Formula	Space group	System	lab value	Method	Remark	Result
sodium chloride	-	+0.8% biaxial strain in the (110) plane	unstrained NaCl (Fm-3m): band gap = 9.0 eV (approximate, optical absorption)	DD-RSH-CAM	-	calculated min. direct gap 8.701 eV
Zn3CdO4	R-3m, #166	-	-	LMBJ	-	electron band mass 0.31 m_e
BaPdTe2	I-4m2	-	-	GGA-PBEsol	-	ρ_calc 6.960 g/cm³; ⟨dNN⟩ 2.862 Å; a-axis lattice constant 4.668 Å; length of lattice vector c 10.93 Å; average distance from the Pd site to its 4 nearest neighbors 2.618 Å
CsRbO	F-43m, #216	-	-	MVS	-	electron band mass 0.38 m_e
W3NiB4	Cm, #8	+1.8% shear strain between [100] and [010]	-	GGA-PBEsol	without LO-TO splitting	highest phonon wavenumber at q = 0 (without LO–TO splitting) 767 1/cm
zinc indium selenide	P-42m, #111	-	-	GGA-PBEsol	-	lowest optical phonon frequency at Γ (imaginary shown as negative) 53.39 1/cm
HfZrO4	Cmmm	-	-	LDA	-	volume per atom 12.3 A^3/atom
AlSc2N3	Immm, #71	at 10 GPa	-	PET-OMat-S (machine-learned potential)	-	volume per atom 10.1 A^3/atom
Ca3SeC3	P-6m2, #187	+1% biaxial strain in the (0001) plane	-	r²SCAN	-	E_strained − E_unstrained 1.888 meV/atom; mean in-plane stress (negative in compression) 1.658 GPa
Nb2LaBaO6	P4/mmm, #123	-	-	optPBE-vdW	-	formation energy -3.08 eV per atom
Mo2Ti2SSe7	P3m1, #156	-	-	rMS-RPBEl	doubtful: it includes the strain energy of another functional's geometry	formation energy -0.76 eV per atom
SnMg4GeO8	F-43m, #216	-	-	GGA-PBEsol	-	lowest optical phonon frequency at Γ (imaginary shown as negative) 156.8 1/cm; mean high-frequency relative permittivity 3.651; long-wavelength refractive index n∞ averaged over polarisation directions 1.911; double refraction (ne − no) 0.000